DFT results

rhombohedral Ag2Nb4O11 [R3c, rhombohedral] / r²SCAN / mean Bader charge on silver atoms 0.75 e / mean Bader charge on niobium atoms 2.90 e / mean Bader charge on oxygen atoms -1.19 e
rhombohedral LaY3Ni8 [R3m, rhombohedral] / r²SCAN / mean Bader charge on lanthanum atoms 1.06 e / mean Bader charge on yttrium atoms 1.49 e / mean Bader charge on nickel atoms -0.69 e
orthorhombic NbNiB2 [Pnma, orthorhombic] / r²SCAN / mean Bader charge on niobium atoms 1.52 e / mean Bader charge on nickel atoms -0.17 e / mean Bader charge on boron atoms -0.68 e
trigonal Zr4Al2CN [P-3m1, trigonal] / r²SCAN / mean Bader charge on zirconium atoms 1.51 e / mean Bader charge on aluminum atoms -0.96 e / mean Bader charge on carbon atoms -2.17 e / mean Bader charge on nitrogen atoms -1.96 e
tetragonal Tl2TcClF5 [I4mm, tetragonal] / r²SCAN / mean Bader charge on thallium atoms 0.89 e / mean Bader charge on technetium atoms 2.27 e / mean Bader charge on chlorine atoms -0.56 e / mean Bader charge on fluorine atoms -0.70 e
orthorhombic Ce2NCl3 [Ibam, orthorhombic] / r²SCAN+U / mean Bader charge on cerium atoms 1.99 e / mean Bader charge on nitrogen atoms -1.64 e / mean Bader charge on chlorine atoms -0.78 e
monoclinic Ba2PrRuO6 [C2/m, monoclinic] / r²SCAN / mean Bader charge on barium atoms 1.58 e / mean Bader charge on praseodymium atoms 2.15 e / mean Bader charge on ruthenium atoms 2.15 e / mean Bader charge on oxygen atoms -1.24 e
monoclinic PtPSe4 [C2/m, monoclinic] / r²SCAN+rVV10 / mean Bader charge on platinum atoms 0.18 e / mean Bader charge on phosphorus atoms 0.47 e / mean Bader charge on selenium atoms -0.16 e